Computed values

compound	symmetry	method	result
tetragonal PaKRb₂F₈	I4̄m2	r²SCAN	Pa 5f electron count per atom (filled states) 1.3; protactinium 5f band centre (filled states only, valence band top at zero) -1.34 eV; F 2p electron count per atom (filled states) 5.5; fluorine 2p band centre (filled states only, valence band top at zero) -1.13 eV
C12H13Cl3N4O	P-1	r²SCAN+rVV10	C 2p electron count per atom (filled states) 2.7; carbon 2p band centre (filled states only, valence band top at zero) -5.99 eV; H 1s electron count per atom (filled states) 0.7; hydrogen 1s band centre (filled states only, valence band top at zero) -6.43 eV; O 2p electron count per atom (filled states) 4.6; oxygen 2p band centre (filled states only, valence band top at zero) -4.64 eV
orthorhombic NiThSi₃	Cmmm	r²SCAN	Th 6d electron count per atom (filled states) 3.1; Th 6d-band center vs. E_F (occupied states) -3.42 eV; Th 5f electron count per atom (filled states) 0.6; Th 5f-band center vs. E_F (occupied states) -2.27 eV; Ni 3d electron count per atom (filled states) 8.9; Ni 3d-band center vs. E_F (occupied states) -2.99 eV
rhombohedral Zn₃Ni₄Mn	R3̄m	r²SCAN	Mn 3d electron count per atom (filled states) 5.7; Mn 3d-band center vs. E_F (occupied states) -2.92 eV; Ni 3d electron count per atom (filled states) 9.0; Ni 3d-band center vs. E_F (occupied states) -2.08 eV; Zn 3d electron count per atom (filled states) 10; Zn 3d-band center vs. E_F (occupied states) -7.42 eV